Calculated properties

r2SCAN+D4 run on orthorhombic FrCuO(100) surface in Cmcm, 9.1 Å thick layer finished: electron affinity χ = 1.54 eV